Within DFT-HSE06, Na substituting for Ti in L12 TiPd3 in Pm-3m (11.1% Na) (remark: doubtful: the average over energy may be far from the value at the Fermi level itself, and can even change the other way) is found to have a density of states within about 0.4 eV of the Fermi level of 0.183 states/eV per atom. $\mathrm{Zr_{Nb}}$ (8-fold site) in Nb$_4$Mo$_3$Cr in P4/mmm (1 in 16) was studied in DFT-HSE06, where its density of states within about 0.4 eV of the Fermi level equals 0.687 states/eV per atom. Within DFT-r2SCAN, $\mathrm{Se_{Te}}$ in ordered YTe$_{0.5}$S$_{0.5}$ in R3m (1 in 13) (remark: doubtful: the average over energy may be far from the value at the Fermi level itself, and can even change the other way) is found to have a density of states within about 0.4 eV of the Fermi level of 0.289 states/eV per atom. Y3ZnAg2 in P-3m1 was studied in DFT-r2SCAN, where its density of states within about 0.4 eV of the Fermi level equals 0.697 states/eV per atom and its energy of mixing from YAg and YZn in the Pm-3m structure equals -0.027 meV/atom. Within DFT-r2SCAN, $\mathrm{Ni_{As}}$ in Sr$_5$BiAs$_2$ in Fmmm (1 in 8) (remark: doubtful) is found to have a density of states within about 0.4 eV of the Fermi level of 0.150 states/eV per atom and a net spin moment of the cell of 3 μB. Within rVV10, ordered ZrW$_{0.5}$Mo$_{0.5}$S$_4$ in Pm is found to have a density of states within about 0.4 eV of the Fermi level of 0.602 states/eV per atom. $\mathrm{Fe_{Pd}}$ in ordered TiPdNiIn$_{0.5}$Al$_{0.5}$ in P$\bar{4}$m2 (1 in 8) was studied in r2SCAN+rVV10, where its density of states within about 0.4 eV of the Fermi level equals 0.713 states/eV per atom. Y$_2$Ru$_3$CoSi$_4$ in P$\bar{4}$m2 was studied in r2SCAN+rVV10, where its density of states within about 0.4 eV of the Fermi level equals 0.444 states/eV per atom. Within DFT-PBEsol, $\mathrm{Al_{Sn}}$ in Zr$_5$GaSn$_3$ in P6$_3$/mcm (1 in 12) is found to have a density of states within about 0.4 eV of the Fermi level of 0.650 states/eV per atom. Si substituting for In in MgZr4InC2 in P-6m2 (1 in 4) was studied in DFT-PBEsol, where its density of states within about 0.4 eV of the Fermi level equals 0.549 states/eV per atom. Within MS1, $\mathrm{Te_{Bi}}$ (site 2 of 2) in LaY$_5$Bi$_6$ in C2/m (1 in 18) (remark: doubtful) is found to have a density of states within about 0.4 eV of the Fermi level of 0.181 states/eV per atom. $\mathrm{Br_{B}}$ in AlB2-type tantalum diboride in P6/mmm (1 in 16) was studied in DFT-HSE06, where its density of states within about 0.4 eV of the Fermi level equals 0.233 states/eV per atom. Within optB88-vdW, C substituting for N in Hf3ZrN in Pm-3m (1 in 8) is found to have a density of states within about 0.4 eV of the Fermi level of 0.862 states/eV per atom. Within DFT-HSE06, La$_2$Rh$_3$CuGa$_4$ in P$\bar{4}$m2 is found to have a density of states within about 0.4 eV of the Fermi level of 0.562 states/eV per atom. $\mathrm{Ni_{Cr}}$ in Zr$_2$CrZn in P4/mmm (1 in 8) was studied in DFT-HSE06, where its density of states within about 0.4 eV of the Fermi level equals 0.532 states/eV per atom, its spin polarisation near the Fermi level equals -16.03 %, its net spin moment of the cell equals 18.11 μB and its largest spin moment on one atom equals 3.707 μB. LaFeSi$_2$ in P2$_1$/m was studied in DFT-HSE06, where its density of states within about 0.4 eV of the Fermi level equals 0.368 states/eV per atom. $\mathrm{Pd_{Au}}$ (10-fold site) in Au$_2$Cu$_2$Sn in I4mm (1 in 10) was studied in r2SCAN+SOC, where its density of states within about 0.4 eV of the Fermi level equals 0.310 states/eV per atom. Neutral $\mathrm{Nb_{Al}}$ in Hf$_2$NbAl in P4/mmm (32-atom cell) was studied in DFT-PBEsol, where its density of states within about 0.4 eV of the Fermi level equals 1.005 states/eV per atom. Within r2SCAN+SOC, Zr$_3$Ag$_3$S$_8$ in R$\bar{3}$m is found to have a density of states within about 0.4 eV of the Fermi level of 0.280 states/eV per atom. Within DFT-PBEsol, PdNiSn$_4$ in P2$_1$/c is found to have a density of states within about 0.4 eV of the Fermi level of 0.362 states/eV per atom. Within r2SCAN+rVV10, MnFeSi$_4$ in P4/mmm is found to have a density of states within about 0.4 eV of the Fermi level of 0.369 states/eV per atom, a spin polarisation near the Fermi level of -14.54 % and a largest spin moment on one atom of 0.772 μB. Neutral $\mathrm{C_{i}}$ in SrAu$_2$Ga$_2$ in P4/nmm (30-atom cell) was studied in r2SCAN+SOC, where its density of states within about 0.4 eV of the Fermi level equals 0.371 states/eV per atom. Within DFT-r2SCAN, $\mathrm{Ni_{Pd}}$ (site 2 of 4) in Pd$_9$Cu$_2$Bi in P4/mmm (1 in 18) is found to have a density of states within about 0.4 eV of the Fermi level of 0.710 states/eV per atom, a spin polarisation near the Fermi level of -9.74 %, a net spin moment of the cell of 2.543 μB and a largest spin moment on one atom of 1.174 μB. TaNb$_4$Ge$_3$ in C2/c was studied in MS1, where its density of states within about 0.4 eV of the Fermi level equals 0.529 states/eV per atom.